1. half-Heusler TiPtGe, Cr_Ti defect, site fraction 1/8: rev-vdW-DF2 theoretical widest gap near the Fermi level 0.269 eV, theoretical gap between filled and empty levels 0.269 eV
2. Ba3SrSe3Te (#71): DFT (r2SCAN) formation energy -2.28 eV/atom
3. Ti7Nb3(110) surface (#12), film thickness 13.0 Å: DFT (r2SCAN) density of states within about 0.2 eV of the Fermi level 1.378 states/eV per atom
4. SrInP (#156), Zn_In defect, site fraction 1/9: DFT (r2SCAN) (remark: doubtful) substitution energy 0.63 eV